First-principles data

At the PBE level, TiW3CN3 (P3m1) shows an electronic density of states near the Fermi level (within about 0.2 eV) of 0.443 states/eV per atom. According to PBE, monoclinic InYTe3 (Cc) has a calculated min. direct gap of 0.618 eV.